Calculated properties

Crystal, Space group, System, Functional, Remark, D(E) averaged from about 0.2 eV below to about 0.2 eV above E_F [states/eV per atom]
LiCuIn4 intermetallic, "I422, No. 97", "(100)-oriented surface, 13.5 Å film", PBE, doubtful, 0.412
NiSi (nickel silicide), "Pmmn, No. 59", "(010)-oriented surface, 6.5 Å film", PBEsol, -, 0.369
W2AlN, P63/mmc, -, r²SCAN, -, 0.449
Ge5Si2C, "P3m1, No. 156", -, PBEsol, doubtful, 0.114